Calculated properties

Calculations on Ti$_3$Ru in P4/mmm, tetragonal with HSE06 hybrid DFT (remark: doubtful: it includes the strain energy of another functional's geometry) yield a relative total energy (Immm phase taken as zero) of 48.05 meV atom⁻¹.

With PBEsol+D3(BJ), we obtain for α-nitrogen (N) (remark: doubtful: it includes the strain energy of another functional's geometry) a relative total energy (Immm phase taken as zero) of -11.58 meV atom⁻¹.

With DFT-LDA, we obtain for CaO$_2$ (calcium peroxide) in Cmcm, orthorhombic (remark: doubtful: it includes the strain energy of another functional's geometry) a relative total energy (Immm phase taken as zero) of 67.35 meV atom⁻¹.

Calculations on LaO$_2$ in C2/m, monoclinic with HSE06 hybrid DFT (remark: doubtful: it includes the strain energy of another functional's geometry) yield a relative total energy (Immm phase taken as zero) of -75.34 meV atom⁻¹.

Calculations on GaO (gallium monoxide) in P6$_3$mc, hexagonal with HSE06 hybrid DFT (remark: doubtful: it includes the strain energy of another functional's geometry) yield a relative total energy (Immm phase taken as zero) of 672.7 meV atom⁻¹.